Calculated properties

When the reaction GaMe3 → GaMe2* + Me* (dissociative adsorption) on bare α-quartz SiO2(0001), closed by siloxane bridges (1.44 nm² cell) is calculated with rev-vdW-DF2//r²SCAN+rVV10 (remark: not checked against measurements), the adsorption energy before reaction (negative if bound) is -0.44 eV.